DFT results

* Ga3AlN3As in Pm, -1.2% biaxial strain in the (001) plane: SevenNet-0 (machine-learned potential) (remark: doubtful: it relaxed to a cell whose proportions differ from the given one's by over 8%) wavenumber of the lowest-lying optical phonon at the Brillouin zone centre (negative if imaginary) 73.00 cm⁻¹
* ordered Cd₀.₂₅Zn₀.₇₅S₀.₇₅Se₀.₂₅ in Pmm2, no. 25: r²SCAN+D3(BJ) wavenumber of the lowest-lying optical phonon at the Brillouin zone centre (negative if imaginary) 54.21 cm⁻¹, direction-averaged optical dielectric constant 5.708, mean long-wavelength refractive index 2.389
* Cs₂Al₂P₂S in C2/m, no. 12, -2% biaxial strain in the (001) plane: HSE12s+SOC wavenumber of the lowest-lying optical phonon at the Brillouin zone centre (negative if imaginary) 50.03 cm⁻¹
* ordered In₀.₈Al₀.₂P₀.₈Sb₀.₂ in R3m, no. 160: r2SCAN wavenumber of the lowest-lying optical phonon at the Brillouin zone centre (negative if imaginary) 29.95 cm⁻¹, average lattice thermal conductivity at 300 K 11.38 W/mK, κ_L perpendicular to c at 300 K 14.03 W/mK, Tr(κ_L)/3 at 300 K with zero isotopic mass variance 11.42 W/mK
* BiGaO3 in Cm, at 9 GPa: r2SCAN wavenumber of the lowest-lying optical phonon at the Brillouin zone centre (negative if imaginary) 56.96 cm⁻¹, direction-averaged optical dielectric constant 5.404, mean long-wavelength refractive index 2.325
* YNiHgGe₂ in I4̄m2, no. 119, on the lattice of YNiHgSi2: HISS wavenumber of the lowest-lying optical phonon at the Brillouin zone centre (negative if imaginary) 46.50 cm⁻¹
* tetragonal rutile VO₂, at 10 GPa: r2SCAN (remark: doubtful) wavenumber of the lowest-lying optical phonon at the Brillouin zone centre (negative if imaginary) -264.1 cm⁻¹
* SrMg₅P₄ in P3̄m1, no. 164: PBEsol wavenumber of the lowest-lying optical phonon at the Brillouin zone centre (negative if imaginary) 87.99 cm⁻¹, direction-averaged optical dielectric constant 8.667, average lattice thermal conductivity at 300 K 2.756 W/mK, κ_L perpendicular to c at 300 K 2.740 W/mK, lattice thermal conductivity parallel to c (300 K) 2.786 W/mK, Tr(κ_L)/3 at 300 K with zero isotopic mass variance 2.777 W/mK
* L12 Ni3Ge in Pm-3m, +0.8% uniaxial strain along [111]: HSE06 wavenumber of the lowest-lying optical phonon at the Brillouin zone centre (negative if imaginary) 152.1 cm⁻¹
* Ag₂Zn₄AlSi in P6̄m2, no. 187: PBEsol wavenumber of the lowest-lying optical phonon at the Brillouin zone centre (negative if imaginary) -89.91 cm⁻¹
* Cr3Ge in Pm-3n, -3% biaxial strain in the (111) plane: HSE06 wavenumber of the lowest-lying optical phonon at the Brillouin zone centre (negative if imaginary) 165.8 cm⁻¹
* MoSbBi in I4/mmm, no. 139, at 2 GPa: rVV10 wavenumber of the lowest-lying optical phonon at the Brillouin zone centre (negative if imaginary) 15.70 cm⁻¹